| crystal | space group | case | method | remark | substitution energy E<sub>sub</sub> [eV] |
|---|---|---|---|---|---|
| Pb3SnS4 | Pm | Cu substituting for Sn, 1 in 4 | r2SCAN+rVV10 | - | 0.92 |
| PtLa<sub>8</sub>Ge<sub>5</sub> | I-4 | Sb<sub>Ge</sub> (site 2 of 2), 1/10 substitution | PBEsol | - | -0.73 |
| Zn<sub>3</sub>Hg<sub>2</sub>MgTe<sub>6</sub> | P3m1 | Al<sub>Hg</sub> (site 2 of 2), 1/8 substitution | optB88-vdW | doubtful: it includes the strain energy of another functional's geometry | -0.50 |
| Al<sub>3</sub>LaGe<sub>2</sub> | P6<sub>3</sub>/mmc | Si<sub>Al</sub> (7-fold site), 1/18 substitution | rev-vdW-DF2 | doubtful: it includes the strain energy of another functional's geometry | 0.53 |
| Ti<sub>3</sub>C<sub>2</sub>Si | P6<sub>3</sub>/mmc | Hf<sub>Ti</sub> (3-fold site), 1/24 substitution | vdW-DF3-opt2 | doubtful: it includes the strain energy of another functional's geometry | 0.23 |
| stibnite (Sb<sub>2</sub>S<sub>3</sub>) | - | Ge<sub>Sb</sub> (3-fold site), 1/16 substitution | HSE06+D3(BJ) | doubtful: it includes the strain energy of another functional's geometry | 0.82 |
| L12 PdCu3 | Pm-3m | Li substituting for Pd, 1 in 8 | r2SCAN | doubtful | 0.29 |
| Zn<sub>2</sub>Rh<sub>4</sub>HfSi | P4/mmm | Ga<sub>Si</sub>, 1/4 substitution | PET-OMat-S (machine-learned potential) | - | 0.09 |
| B1 PbTe | - | Ti<sub>Pb</sub>, 1/16 substitution | r2SCAN+rVV10 | doubtful: the run may have ended in a false, metastable or unconverged electronic or spin state | 0.54 |
| Ga<sub>4</sub>In<sub>4</sub>As<sub>3</sub>Sb<sub>5</sub> | Pmm2 | S<sub>Sb</sub> (site 2 of 5), 1/10 substitution | r2SCAN | doubtful | -0.23 |
| PdTiSi | Pnma | Pt<sub>Pd</sub>, 1/8 substitution | PBEsol | - | -0.48 |
| Pd3In | Pm-3m | Sb substituting for Pd, 1 in 24 | r2SCAN+SOC | doubtful: it includes the strain energy of another functional's geometry | -0.83 |
| IrV<sub>2</sub>Ti | F-43m | Cr<sub>V</sub> (next to 4 Ti and 4 V), 1/16 substitution | r2SCAN+rVV10 | - | 0.26 |
| monoclinic WMgO<sub>4</sub> | - | Br<sub>O</sub> (next to 1 W), 1/16 substitution | r2SCAN+D3(BJ) | - | 5.10 |
| MoCs<sub>2</sub>Br<sub>6</sub> | Fm-3m | S<sub>Br</sub>, 1/24 substitution | SevenNet-0 (machine-learned potential) | - | 0.81 |
| In3GaAl2Sb6 | P2 | Ge substituting for In (site 1 of 2), 1 in 6 | MS-PBEl | doubtful: it includes the strain energy of another functional's geometry | 0.90 |
| V3Mo5 | P4/mmm | Ti substituting for V (site 1 of 2), 1 in 12 | r2SCAN | - | 0.03 |
| TaAgCaS<sub>4</sub> | Cmcm | Sb<sub>Ca</sub>, 1/4 substitution | SevenNet-0 (machine-learned potential) | - | 4.14 |
| Cu<sub>4</sub>FeS<sub>4</sub> | I-42m | Mn<sub>Fe</sub>, 1/4 substitution | r2SCAN | - | -0.58 |
| TiHfSe<sub>4</sub> | P2/m | substitutional vanadium impurity at the Ti site, 1/4 substitution | r2SCAN+D3(BJ) | - | 1.68 |
| Ge<sub>8</sub>S<sub>3</sub>Se<sub>5</sub> | Pm | Sb<sub>S</sub> (site 2 of 3), 1/6 substitution | rVV10 | doubtful | 1.47 |
| Nb5Si3 | P63/mcm | Sb substituting for Si, 1 in 12 | SevenNet-l3i5 (machine-learned potential) | - | 1.21 |
| BiAu<sub>3</sub>Mg<sub>2</sub> | P4/mmm | Ge<sub>Bi</sub>, 1/4 substitution | MS1 | doubtful: it includes the strain energy of another functional's geometry | 0.22 |
| Zn<sub>2</sub>Hg<sub>3</sub>Te<sub>5</sub> | F222 | I<sub>Te</sub> (site 2 of 3), 1/15 substitution | HSE06 | doubtful: it includes the strain energy of another functional's geometry | 0.78 |